hybrid DFT (HSE06) predicts that the (001) facet of NbO4Rh (space group P2/c) (5.1 Å thick layer) has a valence band maximum below the vacuum level of 6.74 eV.
DFT (r2SCAN) gives AsMnRh (space group P6_3mc) a length of lattice vector a of 4.074 Å and a c-axis lattice parameter of 6.443 Å.
DFT-PBEsol predicts that a neutral Pd vacancy (site 3 of 5) in HfPd14Ag (space group P4/mmm) (32-atom cell, from the pure elements) has an E_f of 1.64 eV.
DFT (r2SCAN) predicts that a sheet of ZrReS4 has an E_vac − E_F of 5.81 eV.
DFT-PBEsol gives AsBi2In2Sr2 (space group C2/m) a density of states within about 0.4 eV of the Fermi energy of 0.341 states/eV per atom.
DFT (r2SCAN) gives a Cl substitutional on O in FOSc (space group P4_12_12) (25% Cl substitution) a total spin moment per cell of 1 μ_B and a maximum local spin moment of 0.230 μ_B.
r²SCAN+D3(BJ)+SOC predicts that Hf substituting for Sc in ScTiCu4Al2 (space group Fddd) (1 in 4) has a density of states within about 0.4 eV of the Fermi energy of 0.318 states/eV per atom.
DFT-PBEsol predicts that the (110) facet of full-Heusler Co2GeTi (8.2 Å thick layer) has a magnetic moment of 0.15 Bohr magnetons per atom.
hybrid DFT (HSE06) gives a (100) film of GeRu2Ta (roughly 8 angstroms thick, using the ordered phase's crystallographic axes, outermost ruthenium atoms replaced by osmium) an E_vac − E_F of 4.74 eV.
DFT (r2SCAN) predicts that the (110) facet of CoGaRuZr (space group F-43m) (8.6 Å thick layer) has an E_vac − E_F of 4.13 eV.
DFT-PBEsol gives the (11-20) surface of Rb4KH5 (space group R-3m) (8.3 Å film) a valence band maximum below the vacuum level of 3.20 eV.
hybrid DFT (HSE06) predicts that Ca4MgS2Te3 (space group Imm2) (remark: doubtful: it includes the strain energy of another functional's geometry) has an E_form of -1.78 eV atom⁻¹.
rVV10 gives a sheet of Re2SSeTe2 (space group P-1) (1 layer thick) a m_h* (harmonic average over directions) of 1.329 mₑ.
DFT-PBEsol predicts that a neutral Ni vacancy (next to 3 As) in La2Ni2AsP (space group P-6m2) (24-atom cell) has a density of states within about 0.4 eV of the Fermi energy of 0.549 states/eV per atom.
AM05 predicts that Ag substituting for Ti (site 2 of 3) in Ti3WAl2C2 (space group P3m1) (1 in 12) (remark: doubtful: it includes the strain energy of another functional's geometry) has an energy of substitution of 4.07 eV.
PET-OMAD-S (machine-learned potential) predicts that an Al substitutional on In in Hf2InPd3 (space group P-3m1) (site fraction 1/6) has an energy of substitution of -0.53 eV.
hybrid DFT (HSE06) gives the (010) facet of Ge2Ni2Pd (space group Pm) (9.2 Å thick layer) an E_vac − E_F of 4.71 eV.
r²SCAN+rVV10 predicts that F8Ge2Sn (space group C2/m) has a length of lattice vector a of 9.126 Å, a unit-cell parameter b of 7.167 Å, a c-axis lattice parameter of 5.054 Å, a D_calc of 4.315 g/cm3, a mean nearest-neighbor separation of 1.941 Å and a conventional unit cell angle β of 104.4 deg.
DFT (LDA) gives BC3FeMn3 (space group Pm) (remark: doubtful: it includes the strain energy of another functional's geometry) an E_form of 0.10 eV atom⁻¹.
rev-vdW-DF2 predicts that a sheet of GeSeTe (space group P3m1) (1 layer thick) (remark: doubtful) has an E_vac − E_F of 5.34 eV.
SCAN predicts that the (0001) facet of GeSi5 (space group R32) (slab thickness 12.7 Å, H-passivated) has an electron affinity of 3.72 eV.
PET-OMat-S (machine-learned potential) predicts that a neutral W vacancy (6-fold site) in AlC2Nb2W (space group P3m1) (pure-element reservoirs, 48-atom supercell) has an E_f of 2.13 eV.
DFT-PBEsol predicts that AsCoTi (space group Pnma) has a density of states within about 0.4 eV of the Fermi energy of 0.567 states/eV per atom, a G_H of 106.6 GPa, an aggregate Young's modulus Y (VRH) of 271.3 GPa, an isotropic Poisson ratio (VRH) of 0.273, an isotropic aggregate V_P of 6.659 km/s and a transverse sound velocity v_t of the polycrystalline aggregate of 3.720 km/s.
LDA+SOC gives a (0001) film of Pt3Zn2 (about 11 Å thick ({111} on the underlying cubic axes)) an E_vac − E_F of 5.38 eV.